{"formula": "HfCo2Cu", "sg": "P4/mmm", "xc": "TPSS", "density of states within about 0.2 eV of the Fermi level [states/eV per atom]": 0.695, "mean Fermi velocity [10⁵ m/s]": 2.209, "spin polarisation near the Fermi level [%]": -78.98, "largest spin moment on one atom [μB]": 0.492}